First-principles data

We ran r2SCAN+rVV10 on the etch step *Ga + *OH + HF(g) → *Ga-F + H2O(g) (HF turning OH into H2O) on GaN(10-10) facet whose top Ga atoms each carry one OH and whose top N atoms each carry one H (computational cell spanning 0.99 nm² in the surface plane) and found that its Ga-F distance in the product between the atoms that were meant to bond is 3.43 Å.